We ran PBEsol on In3Te2 (space group No. 166) (at 2 GPa) and found that its average DOS within approximately ±0.2 eV of the Fermi level is 0.322 states/eV per atom.
We ran PBEsol on Fe4Pt4Ni (space group No. 139) (at 8 GPa) and found that its average DOS within approximately ±0.2 eV of the Fermi level is 1.036 states/eV per atom, its near-EF spin polarization is -43.22 % and its maximum atom-resolved spin moment is 2.800 Bohr magnetons.
We ran HSE06 on Rh2Mg2Sn (space group No. 164) (remark: doubtful: the k-mesh, or the interpolation on it, may be too coarse) and found that its average DOS within approximately ±0.2 eV of the Fermi level is 0.400 states/eV per atom.
When 6R-tantalum disulfide (space group No. 160) (-2.4% uniaxial strain along [1-100]) is calculated with r²SCAN+D3(BJ), the average DOS within approximately ±0.2 eV of the Fermi level is 0.542 states/eV per atom, the E(ε) − E(0) is 6.761 meV per atom and the uniaxial normal stress (compression negative) is -4.661 GPa.